Computed values

We ran PET-OMAD-S (machine-learned potential) on an ultrathin sheet of TaNbSe2S2I4 (+1.5% in-plane uniaxial strain perpendicular to the shortest lattice vector) and found that its strain energy Es is 0.965 meV atom⁻¹ and its uniaxial stress (tension positive) is 0.512 N/m.
We ran PBE on MgCdTi2O6 (space group R3) (+1.2% uniaxial deformation along [1-100]) and found that its c lattice constant is 14.41 Å, its crystal density is 4.797 g/cm³, its average nearest-neighbor distance ⟨dNN⟩ is 1.941 Å, its minimum first-shell coordination distance d_min of Cd is 2.223 Å, its maximum first-shell Cd–neighbour separation r_max is 2.464 Å and its mean lateral strain ε_lat is -0.382 %.
When Sn3S2 (space group P2_1/m) is calculated with PBE, the crystal density is 5.151 g/cm³, the average nearest-neighbor distance ⟨dNN⟩ is 2.703 Å, the unit-cell edge length a is 7.738 Å, the b lattice parameter is 4.067 Å, the c lattice constant is 8.847 Å and the angle between the a and c axes of the conventional cell is 103.3 deg.
Experiment gives CdS (greenockite, P63mc) a formation enthalpy of -161.9 kJ/mol (298.15 K). When rock-salt CdS is calculated with PBE+D3(BJ), the heat of formation is -0.6 eV per atom.
When MgZnO2 (space group P3m1) ((0001)-plane biaxial strain: +0.8%) is calculated with PBE, the volume per atom is 12 Å3/atom.
We ran r²SCAN on BaNi3Mn4O12 (space group R-3) and found that its magnetic moment is 0.9 μB per atom.
We ran PBEsol on In4AlGaAs2Sb4 (space group Cm) ((010)-plane biaxial strain: -1%) and found that its unit-cell edge length a is 7.557 Å, its b lattice parameter is 13.38 Å, its c lattice constant is 7.559 Å, its crystal density is 5.508 g/cm³, its average nearest-neighbor distance ⟨dNN⟩ is 2.602 Å and its minimum first-shell coordination distance d_min of Al is 2.522 Å.
When GeSSe (space group P2/m) is calculated with PBE+D3(BJ), the density of states within about 0.2 eV of the Fermi energy is 0.129 states/eV per atom, the shear modulus (VRH average) is 22.98 GPa, the isotropic Young's modulus in the Voigt–Reuss–Hill (VRH) scheme is 57.80 GPa and the Poisson's ratio νH in the Hill approximation is 0.258.